Simulation summary

Compound & Symmetry & Case & Theory & Result & expt. \\
\hline
ScVSi & #129 & - & DFT (r2SCAN) & volume 17 Å³/atom & - \\
Ca2CdAs2 & #36 & (130) facet & RPBE & adsorption energy of O by RPBE 0.06 eV; adsorption energy of CO by RPBE -0.31 eV; adsorption energy of O less that of CO by RPBE 0.38 eV & - \\
SnBrCl & #62 & - & r2SCAN+rVV10 & theoretical band gap 2.9 eV & - \\
post-perovskite CaSnO3 & - & - & DFT (r2SCAN) & electronic permittivity by r2SCAN 3.92 & - \\
Li2Ca3Zn2P4 & C2/m & - & r2SCAN+rVV10 & volume 20 Å³/atom & - \\
Hf3HgN & Cmcm & neutral N vacancy & DFT (r2SCAN) & change of the net moment by a vacancy 0.00 μB & - \\
Zn2In2O5 & #160 & - & DFT (r2SCAN) & volume 13 Å³/atom & - \\
RbBa2Cr2F11 & I4/mmm & - & r2SCAN+U & density 4.17 g/cm³; energy above competing phases 1 meV/atom & - \\
rock-salt ZrN & - & - & r2SCAN, quasi-harmonic to first order & mean linear thermal expansion at 300 K by r2SCAN 6.7 10⁻⁶/K; mean linear thermal expansion from 300 to 1000 K by r2SCAN 7.9 10⁻⁶/K; mean Grüneisen parameter at 300 K by r2SCAN 1.87; thermal pressure coefficient at 300 K by r2SCAN 5.18 MPa/K & linear thermal expansion coefficient 7.24 10⁻⁶/K (293 to 1373 K, 4.4% porosity) \\
Mg8Tl & #12 & - & DFT (r2SCAN) & formation energy 0.0 eV/atom & - \\
BaCu3S3 & #63 & - & hybrid DFT (HSE06) & volume 20 Å³/atom & - \\
Hf5Zr2N2 & #12 & Cl_{i} center & DFT (r2SCAN) & binding energy of one added Cl atom 0.99 eV; volume that one added Cl atom takes up 14.5 Å³; change of the cell's net moment with one Cl atom added 0.00 μB & - \\
Ca3Ga2O6 & #14 & - & DFT (r2SCAN) & mean surface energy of the equilibrium shape 1.00 J/m²; share of the equilibrium shape on its main form of face 22 %; flatness of the equilibrium shape 1.243; elongation of the equilibrium shape 1; sphericity of the equilibrium shape 0.93; formation energy of a 5 nm particle -2.554 eV per atom & - \\
Nb5Te4 & I4/m & - & DFT (r2SCAN) & density 8.11 g/cm³; energy above competing phases 17 meV/atom; cohesive energy 5.03 eV/atom; states at Fermi level 0.57 per eV per atom & - \\
Li7Ti7Nb5O30 & #143 & - & r2SCAN+rVV10 & shear modulus 67 GPa; Young's modulus 171 GPa & - \\
TaW7 & #123 & partner: MgO(001) & DFT (r2SCAN) & work of adhesion to MgO(001) by r2SCAN 0.65 J/m² & - \\
Sr2CoN2 & #139 & - & DFT (r2SCAN) & shear modulus 42 GPa; Young's modulus 106 GPa & - \\
MgZr3O & #63 & - & DFT-PBEsol & net magnetic moment 0.0 μB/atom & - \\
Ca16TiGe15O48 & #2 & (010) facet & DFT (r2SCAN) & surface energy 1.4 J/m2 & - \\
MgTi5N6 & C2/m & - & DFT (r2SCAN) & net magnetic moment 0.0 μB/atom & - \\
MnGaF5 & C2/c & - & DFT (r2SCAN) & density 4.10 g/cm³; energy above competing phases 12 meV/atom; cohesive energy 4.38 eV/atom & MnGaF5 (β, orthorhombic): density 4.12 g/cm³ (297 K) \\
AgCuZnGeTe4 & I-4 & - & DFT (r2SCAN) & density 5.91 g/cm³; energy above competing phases 3 meV/atom; cohesive energy 2.88 eV/atom & - \\
ZnGe3Nb2O9 & #8 & - & DD-r2SCANH with spin-orbit coupling & theoretical band gap 3.4 eV & - \\
AsSe2S & #1 & - & DFT (r2SCAN) & net magnetic moment 0.0 μB/atom & - \\